DFT results

Task: estimate the HSE06+SOC result for Al0.9375Ga0.0625As/Si0.125Ge0.875 on GaAs(110).
Answer: VBO (first layer − the second layer) -1.131 eV, calculated bandgap of the first layer 1.964 eV and calculated bandgap of the second layer 0.764 eV

Task: estimate the a dielectric-dependent hybrid+SOC result for PbZrO3/BaGeO3 on NdScO3(001).
Answer: VBO (first layer − the second layer) 0.761 eV, calculated bandgap of the first layer 3.316 eV and calculated bandgap of the second layer 1.828 eV

Task: estimate the a dielectric-dependent hybrid+SOC result for the β-(Al0.375Ga0.625)2O3/β-AlIn0.25Ga0.75O3 heterojunction (substrate: β-Ga2O3(−201)) (remark: this method failed a lab check: barrier for holes).
Answer: VBO (first layer − the second layer) -0.059 eV

Q: What does a dielectric-dependent hybrid+SOC give for the β-Al0.5In0.25Ga1.25O3/β-(In0.125Ga0.875)2O3 heterojunction (substrate: β-Ga2O3(−201)) (remark: this method failed a lab check: barrier for holes)?
A: The VBO (first layer − the second layer) is -0.001 eV.